crystal & space group & functional & theoretical electronic band gap [eV] \\
\hline
MgZn2F6 & P-31m & DFT-HSE06 & 6.95 \\